First-principles data

| Crystal | Space group | System | Theory | Remark | Result |
|---|---|---|---|---|---|
| Mo(CH2CHCH2)Cp(CO)2 adsorbed on Mo(110) precovered with 9.1 NH per nm² | - | A = 1.75 nm² | rev-vdW-DF2 | this method missed its lab check on clean surfaces; the layer has a lower arrangement that the search missed | adsorbate binding energy (negative = attractive) -3.03 eV |
| Si52N56H16 model of Si-rich a-SiN:H with 13% hydrogen content | - | reaction Si-H + HBr → Si-Br + H2 of one molecule with one Si-H bond, representative Si–H bond (1.48 Å) at an Si with 1 H, 2 N and 1 Si neighbours, the leaving H having 1 Si neighbours | transition-state theory on r²SCAN+rVV10 | not checked against measurements; the glass is a bond-switching model; other bonds change too; the highest of 3 saddles; rough, as the saddle's unstable mode wasn't resolved; a higher saddle may lie on the way; no tunnelling or back reaction | log10 of the reaction rate per bond in s⁻¹ at 400 °C, in equilibrium with the gas at 1 bar -9.2; log10 of the reaction rate per bond in s⁻¹ at 900 °C, in equilibrium with the gas at 1 bar -3.1 |
| alpha-Al2O3 | No. 167 | Ca_Al-Cu_i pair, charge +1, spin 1/2, about C1 symmetry, nucleus: O with 1 Cu at 1.86 Å, 3 Al at 1.87 to 2.08 Å and 1 Ca at 2.31 Å, 1.86 Å from the atom with the most spin | HSE06 hybrid DFT | - | Np↑ − Np↓ in the atom's PAW sphere 0.089 electrons |
| bare TiN(100) | - | N atom (in C4H10N; bonded to 2 C, and to Ti of the surface) of the adsorbed product of the step SiH2(NEt2)2 → SiH2(NEt2)* + NEt2*, coverage 0.86 per nm² | r²SCAN ΔSCF on r²SCAN+rVV10 geometries | not checked against measurements; the program warned about the relaxation's electronic state; the product may have lower forms | initial-state part of the N 1s shift (relative to N bonded to 2 C and Si in gaseous SiH2(NEt2)2, after adding the adsorbate-free surface's work function) -0.50 eV |
| bare zinc-blende ZnS(110) | - | surface Zn atom (bonded to 2 S, and to 2 Cl of the adsorbate; 0.3 Å below the adsorbate-free surface's top heavy atom) beside reacted SiCl4 (split into Cl3Si (on S and Zn) and Cl (on Zn)), coverage 0.82 × 10¹⁴ cm⁻² | r²SCAN ΔSCF on r²SCAN+rVV10 geometries | its lab check passed, but had no case like this; other products may be lower | Zn 2p3/2 binding energy shift relative to the substrate peak 0.49 eV; initial-state term of ΔEB(Zn 2p3/2) relative to the substrate line 0.09 eV; screening component of the substrate-referenced zinc 2p3/2 binding-energy shift 0.40 eV |
| In-Ga-O in the amorphous phase (In:Ga at. ratio 2:1) | - | O atom (bonded to 3 In and 1 Ga; 3.87 Å from the defect) at an O vacancy (charge 0; the missing O was bonded to 3 In; nearest metals In at 1.6 Å, In at 1.9 Å, In at 2.3 Å, In at 3.3 Å and In at 3.5 Å) | LAK on r²SCAN geometries | such values missed their lab check; a learned potential made the glass | C_Q(¹⁷O) -2.55 MHz |
| a-InGaZnO (In:Ga:Zn = 4:1:1) | - | O atom (neighbours Zn at 1.90 Å (which has 3 O), In at 2.11 Å (5 O), In at 2.14 Å (6 O), In at 2.46 Å (6 O); 2.28 Å from the defect) at an O vacancy (charge +2; the missing O was bonded to 2 In and 1 Zn; nearest metals In at 2.3 Å, Zn at 2.4 Å, In at 2.6 Å, Zn at 2.9 Å and In at 3.1 Å) | LAK on r²SCAN geometries | such values missed their lab check; a learned potential made the glass; the sign means little, as η is near 1 | C_Q(¹⁷O) -1.52 MHz; quadrupolar asymmetry parameter ηQ 0.96 |
| Ir | No. 225 | kink in a step parallel to the [011] direction on the (100) facet, non-reconstructed (29 -5 3) vicinal model, 10.8 Å between kinks, 9.8 Å terraces, Ir site with CN = 9 for r_cut = 3.25 Å | DFT (PBEsol) | - | displacement Δz from the ideal bulk site along the outward normal of the vicinal surface 0.00 Å; average relative bond-length change Δd/d_bulk -0.7 %; centroid of the occupied d-projected DOS with respect to EF -3.16 eV |
| gaseous Pt(CO)2(NCMe)⁺ | - | doublet, rearranged, cation of: (acetonitrile)dicarbonylplatinum | ωB97X-D3(BJ) | - | minimum internuclear distance r_min(Pt–C) 1.921 Å; distance between Pt and N 2.056 Å |
| alpha-quartz SiO2 | No. 154 | Pb_Si, charge -1, spin 1/2, about C1 symmetry, nucleus: Pb with 4 O at 2.10 to 2.18 Å, part of the defect and with the most spin | HSE06 hybrid DFT | - | net spin within the atom's Voronoi cell 0.331 electrons; net s-electron spin within the atom's projector augmented-wave sphere 0.271 electrons; Np↑ − Np↓ in the atom's PAW sphere -0.007 electrons; d contribution to the site's PAW-sphere spin magnetisation 0.005 electrons |
| beta-Si3N4 | No. 176 | Ag_i, charge -2, spin 1/2, about Cs symmetry, nucleus: Ag with 6 N at 2.55 to 2.89 Å and 5 Si at 2.63 to 2.92 Å, part of the defect, 2.7 Å from the atom with the most spin | r²SCAN on HSE06 geometries | transition-metal guests' couplings missed their lab check; this charge is never the stable one | b(¹⁰⁷Ag) (A∥ = a + 2b) 2.97 MHz |
| COOH adsorbed on Ru(10-15) precovered with 0.6 cymene per nm² | - | 1.69 nm² cell, cymene: p-cymene | r²SCAN+rVV10//rev-vdW-DF2 | the same calculation in rev-vdW-DF2 missed its lab check on clean surfaces; the search may have missed a lower arrangement of the layer; the clean surface's cell may differ in width | shift in adsorption energy vs. the clean surface (positive if weaker) -0.07 eV |